r2SCAN molecular dynamics predicts that the recoil ejection of Cl from the surface of slab of Si(100)-(2×1) with each dimer atom capped by one H and HCl subsequently added at an areal density of 2.5 nm⁻² (kick along the outward normal to the Cl atom, which has 1 Cl-Si bond to the surface and is outermost, 1.18 nm² cell at 0 K, one trajectory after a recoil of 4.792 eV) has a restoring force on Cl at 10.2 fs of 1.92 eV/Å, a restoring force on Cl at 22.09 fs of 2.48 eV/Å, a restoring force on Cl at 35.26 fs of 2.61 eV/Å, a restoring force on Cl at 57.26 fs of 2.69 eV/Å, a restoring force on Cl at 118.86 fs of 1.75 eV/Å and a restoring force on Cl at 190.52 fs of 2.09 eV/Å. LAK on r2SCAN geometries gives an In atom (bonded to 7 O; to 6 O without the defect; 3.91 Å from the defect) at an O vacancy holding one H (charge -1; as H on metal; the missing O was bonded to 3 In and 1 Zn; nearest metals In at 1.7 Å, Zn at 2.1 Å, In at 2.5 Å, In at 2.6 Å and In at 3.4 Å) in amorphous multicomponent oxide with In, Ga and Zn cations in a mole ratio of 5:1:3 (remark: such values missed their lab check, which had only other elements; a learned potential made the glass; it may ionize in a larger cell; metals trap two of the electrons, and in HSE06 such forms are almost never as stable as charge +1) a ¹¹⁵In nuclear quadrupole coupling constant (C_Q) of 148 MHz.